Simulation summary

Formula, Symmetry, Case, Theory, Result
CoRh, "Amm2, No. 38", -, HSE06, calculated band gap 0.00 eV
IrPt, "R-3m, No. 166", -, LDA, "resistivity times mean free path, ρλ (in the basal plane) 4.336 10⁻¹⁶ Ω m²; resistivity times mean free path, ρλ (along c) 3.832 10⁻¹⁶ Ω m²"
Sc5C3N, "P63mc, No. 186", +1.5% shear strain between [0001] and [1-100], PBEsol, calculated band gap 0.00 eV
ZnCdAl2Ga2O8, "C2/m, No. 12", -, HISS, shear modulus (Hill average) 96.11 GPa; Young's modulus (Hill average) 251.2 GPa; highest zone-centre vibration of the computed cell 756.8 cm⁻¹; energy of mixing from ZnCdGa4O8 and ZnCdAl4O8 in the C2/m structure 21.09 meV/atom; Poisson's ratio (Hill average) 0.307; longitudinal speed of sound in a polycrystal 7.724 km/s
CsAuZnTe2, "Cmme, No. 67", -, PET-MAD-S 1.6 (machine-learned potential), elastic Debye temperature 113.8 K
Sr2RuGa, "R3m, No. 160", +1.5% biaxial strain in the (0001) plane, WC+SOC, density of states within about 0.2 eV of the Fermi level 0.840 states/eV per atom; mean Fermi velocity 3.469 10⁵ m/s
RbBeP, "P-6m2, No. 187", -, SCAN, volume 22.3 Å³ per atom
TiAg2, "P6/mmm, No. 191", -, BEEF-vdW, volume 17.8 Å³ per atom